First-principles data

Q: What does HSE06 hybrid DFT give for NaLuF4 (P4/nbm)?
A: The calculated smallest direct gap is 9.10 eV.

Task: estimate the HSE06+D3 result for trigonal PbSn2S6 (P-31m).
Answer: calculated smallest direct gap 1.56 eV and ρ 5.30 g cm⁻³